{"formula": "hydroxyl-covered monoclinic HfO₂(1̄11) with OH densities of 2.3 nm⁻² (terminal) and 2.3 nm⁻² (bridging)", "case": "C atom (bonded to 3 H and Si; one of 3 alike) of intact adsorbed SiMe3Cl, coverage = 0.76/nm2", "xc": "r²SCAN ΔSCF on r²SCAN+rVV10 geometries", "remark": "its lab check passed, but had no case like this; at best metastable, as a reacted form is lower", "C 1s XPS binding energy referred to the vacuum level of the surface before adsorption and calibrated to a single measured peak [eV]": 289.53}
{"formula": "bare Cu(111)", "case": "C atom (bonded to 3 C, and to Cu of the surface) of intact adsorbed benzaldehyde, coverage 1.14 per nm²", "xc": "r²SCAN ΔSCF on r²SCAN+rVV10 geometries", "remark": "its lab check passed, but had no case like this", "BE(C 1s) relative to the Fermi edge with single-line experimental calibration [eV]": 284.58}